wurtzite AlN with Ca on 16.7% of the cation sites and Zr on 16.7% of the cation sites, (0001) film at 0% biaxial strain, one quasi-random Al32Ca8Zr8N48 cell by r²SCAN+rVV10 → density (ρ) 3.674 g/cm^3, effective polar phonon frequency for E ⊥ c 555 1/cm, ω_eff,∥ of the polar phonons (∥ c) 459 1/cm
Ti solutes at the symmetric Σ11 (113)[1-10] tilt boundary in fcc Rh, dopant on Rh site, 1.19 dopant atoms/nm² by r²SCAN + Landauer transport (remark: this method missed its lab check on pure metals' clean boundaries; may not be converged) → solute contribution to the specific grain boundary resistance 0.046 fΩ m², RA product 0.241 fΩ m², average probability of electron reflection 36.2 %, G/A (Landauer) 1.506 ×10¹⁵ S/m²
CH3CCH on the Si-terminated (111) surface of CoSi2 by rev-vdW-DF2 (remark: this method missed its lab check) → E_ads (negative if bound) -2.36 eV, reaction energy of formation from gaseous CH4 and gaseous H2 2.47 eV
an isolated pair of neutral Li and Mn atoms, lowest electronic state found, positive if the Mn end is positive by scalar-relativistic r²SCAN → dipole moment with the atoms 0.3 Å apart 1.85 D, dipole moment with the atoms 0.35 Å apart 1.99 D, dipole moment with the atoms 0.4 Å apart 2.18 D, dipole moment with the atoms 0.45 Å apart 2.33 D, dipole moment with the atoms 0.5 Å apart 2.49 D, dipole moment with the atoms 0.6 Å apart 2.66 D
Sn7Ru3 (space group Im-3m, #229), r2SCAN-optimized geometry by PBEsol + Boltzmann transport with a constant mean free path (remark: not checked against measurements) → transverse orbital magnetoresistance Δρ/ρ at Bλ = 100 T nm (averaged over three axes) 5.4 %, transverse orbital magnetoresistance Δρ/ρ at Bλ = 1000 T nm (averaged over three axes) 120 %, longitudinal Lorentz-force magnetoresistance Δρ/ρ_0 (three-axis mean, B × mean free path = 100 T nm) 3.3 %, longitudinal Lorentz-force magnetoresistance Δρ/ρ_0 (three-axis mean, B × mean free path = 1000 T nm) 39 %
a-InGaZnO4 at a low density of 5.24 g/cm³, O atom (of a hydroxyl; neighbours Zn at 1.91 Å (which has 4 O), Zn at 2.03 Å (4 O); H at 1.005 Å; 1.0 Å from the defect) at interstitial H (charge -1; as a hydroxyl; nearest metals Zn at 2.4 Å, Zn at 2.4 Å, Ga at 2.6 Å, In at 2.9 Å and In at 3.5 Å) by LAK ΔSCF on r²SCAN geometries (remark: a learned potential made the glass; it may ionize in a larger cell; metals trap two of the electrons, and in HSE06 such forms are almost never as stable as charge +1; without the cell's charged background, about 0.2 eV higher per unit of positive charge) → XPS chemical shift ΔE_b of the O 1s level relative to its mean in the defect-free film 0.35 eV
gas-phase reaction AlF3(NH3) → AlF3 + NH3 by a collision-limit estimate on r²SCAN-D4//PBE0-D3(BJ) (remark: not checked against measurements) → maximum possible log10 k∞ at 200 °C, k∞ in s⁻¹ -1.5, maximum possible log10 k∞ at 300 °C, k∞ in s⁻¹ 1.7, maximum possible log10 k∞ at 400 °C, k∞ in s⁻¹ 4.0
Pbca Hf0.5Zr0.5O2 with 12.5% W on the cation sublattice and 6.25% of the cation sites left vacant for charge compensation, σ = 0, single SQS configuration, Zr14Hf12W4O64 by DFT-LDA (remark: not checked against measurements) → computed bandgap energy (counting any defect levels) 2.3 eV
bare W(110) surface, inhibitor layer of CF3COOH (bound by CF3COOH → C2OF3* + O* + ½ H2), 1.48 nm² supercell, coverage of 0.7 molecules/nm² by r²SCAN+rVV10 (remark: the first product reacted further) → mean d(O-W) of the bonds to the surface 2.10 Å, mean d(C-W) of the bonds to the surface 2.28 Å, mean charge of a molecule's largest adsorbed fragment from Bader analysis -1.49 e, shift in the slab cell's dipole moment on inhibitor coverage, relative to the uninhibited surface (positive end towards vacuum counted as positive) -0.11 e Å
CuAu-I ordered In0.5Ga0.5As (space group P-4m2, #115), As antisite on the Ga site (As_{Ga}), ordered phase of the alloy, minimum-energy defect configuration at each q by r2SCAN meta-GGA (remark: one charge would lose its carrier to a band; not checked against measurements) → trap level E_t − E_v (+2/+1) 0.00 eV, pressure coefficient of the (+2/+1) charge transition level with respect to the valence band edge 4 meV/GPa, pressure dependence of the (+2/+1) level depth below E_C, d(E_C − E_T)/dP 92 meV/GPa
Ru(CH2CHCHCH2)* dissociation to Ru(CH2CHCHCH)* + H* on O/Ru(0001) with 11.8 O atoms/nm², slab area 1.02 × 10⁻¹⁴ cm² per cell by r²SCAN+rVV10//rev-vdW-DF2 (remark: the same calculation in rev-vdW-DF2 missed its lab check on clean surfaces' barriers; the barrier may be too high, as the path starts above the reactants' lowest state) → activation energy from the adsorbed reactant 1.31 eV, reverse barrier height, E_b,rev, from products at infinite separation on the surface 0.47 eV
baddeleyite-type hafnium oxide, interstitial F atom (F_{i}), μ_tot(q = +1) = 2 μB, μ_tot(q = 0) = 1 μB, q = 0 in a metastable atomic configuration by r2SCAN meta-GGA (remark: the same atoms are lower as another defect; one charge would lose its carrier to a band; such energies were too low in their lab check) → vertical emission energy for recombination of a conduction band electron with the defect in charge state +1 3.45 eV
β-gallium oxide (space group C2/m, #12), Ta substitutional on Ga (Ta_{Ga}), global-minimum configuration found for each charge state by DD-r²SCAN (remark: not checked against measurements) → relaxation volume for q = +1, E_F at the VBM 6.6 Å3, relaxation volume (charge state +1, electron reservoir at the CBM) 13.8 Å3
Ru6/Pt(111), lowest in energy among the heaped or upright isomers by r²SCAN+rVV10 (remark: the program warned about an electronic state; its magnetic state differs between methods) → minimum Ru–Ru distance within the cluster 2.41 Å, shortest interatomic distance to Pt in the surface 2.53 Å, Bader net charge on the supported cluster (positive = electron-deficient) 1.39 e, Hirshfeld-partitioned net spin moment on the supported cluster 9.8 Bohr magnetons, cluster–substrate binding energy excluding the relaxation of the detached cluster (positive = bound) 14.54 eV
clean p(2×2)-reconstructed Ge(100) surface with asymmetric (buckled) dimers after uptake of 4.7 HBr/nm², periodic surface cell, 1.28 nm² in area by r²SCAN+rVV10 (remark: a rebuilt layer, which a real surface needn't reach; this method missed its lab check on level shifts) → E_v of the slab's upper half relative to E_vac -5.91 eV, lowest unoccupied state in the upper half of the slab, referenced to the vacuum level -4.48 eV
wurtzite gallium nitride (space group P6_3mc, #186), interstitial Ir atom (Ir_{i}), global-minimum configuration found for each charge state by HSE06 hybrid DFT (remark: not checked against measurements) → lowest of the three principal elastic dipole components, charge +1, Fermi level pinned to the VBM (positive = lattice dilation) 24.7 eV, intermediate principal component of the defect elastic dipole in charge state +1, Fermi energy at the valence-band maximum, positive for a defect that expands the host 25.8 eV, elastic dipole tensor, max. principal value (q = +1, E_F at VBM, > 0 for expansion) 32.0 eV
Y- and W-codoped o-Hf0.5Zr0.5O2 (Pca2₁), Y at 12.5% and W at 6.25% of the cation sublattice, no applied stress, random alloy modelled by one Hf13Zr13Y4W2O64 SQS, single-domain, axis convention: 1 the longest axis, 3 parallel to P on the fluorite-referenced branch by DFT (PBEsol) (remark: not checked against measurements) → d33 piezoelectric coefficient -2.8 pm/V, d31 piezoelectric coefficient -4.5 pm/V, d32 piezoelectric coefficient -2.3 pm/V, d15 piezoelectric coefficient -4.0 pm/V, d24 piezoelectric coefficient 8.6 pm/V, thin-film piezoelectric coefficient d33,f along c, substrate-clamped -4.88 pm/V
amorphous mixed oxide of indium, gallium and zinc in the atomic proportions 4:2:3, Ga atom (bonded to 4 O at 1.81 to 1.91 Å), pristine structure from quench run 4 by r2SCAN meta-GGA (remark: such values missed their lab check; a learned potential made the glass) → C_Q(⁷¹Ga) 17.9 MHz, EFG tensor asymmetry 0.11
V_O filled by two H in amorphous In-Ga-O, In:Ga = 2:1, site average by HISS (remark: a learned potential made the glass; not checked against measurements; only 4 of 8 sites gave a value; in r2SCAN it would probably ionise first at some sites) → lowest single-hop activation energy E_a for hydroxyl formation by one of two metal-bound H, the other staying on a metal (charge 0) 1.47 eV
gas-phase reaction ZrI(NMe2)3 → Zr(NMe2)3 + I by ωB97M(2)//PBE0-D3(BJ) (remark: not checked against measurements) → BDE_298 395.6 kJ/mol
otherwise H-covered Si(001)-2×1 at ε∥ = −3.0%, reaction Cl* + H* → HCl(g) (recombinative desorption) at neighbouring atoms of two dimers in one row (Si-Cl and Si-H), slab model with a 2.22 nm² lateral cell by HSE06-D3(BJ)//r²SCAN+rVV10 with a ωB97M-V cluster correction (remark: not checked against measurements; a state with two lone dangling bonds may have a lower, spin-polarized form) → ΔE(ads. products), pre-desorption reaction energy 3.10 eV
the gas-phase ion-pair formation e⁻ + tBuBr → CH3CBrCH3⁺ + CH3⁻ + e⁻, parent molecule: tert-butyl bromide by ωB97M-V//ωB97X-D3(BJ) (remark: not checked against measurements) → thermochemical threshold at 0 K 10.78 eV
O-deficient site (V_O) with added N close to the a-HfO2/a-InGa3Zn2O8 interface, z = 0.2 Å into amorphous HfO2, with z = 0 at interface 1 by TASK (remark: one site in one model; the glass itself may hold the carrier; includes a wider rearrangement of the stack; the same calculation in HSE06 missed its lab check) → trap energy E_T − E_V for the +3/+2 transition, with respect to the a-InGa3Zn2O8 valence band 2.38 eV, trap energy E_T − E_V for the +2/-1 transition, with respect to the a-InGa3Zn2O8 valence band 2.25 eV
bare Mo(110) surface, reaction HfCl4 → HfCl4* (between the inhibitors) at a full inhibitor layer of (dimethylamino)trimethylsilane (bound by SiMe3(NMe2) → SiC5H14N* + ½ H2; 2.0 per nm²), 1.54 nm² of surface per supercell by rev-vdW-DF2//r²SCAN+rVV10 (remark: not checked against measurements; the inhibitors move aside, over an unknown barrier; the top may be a constrained point on the way into the layer) → E_TS − E(separated reactants) -0.11 eV, activation barrier from the adsorbed state 0.26 eV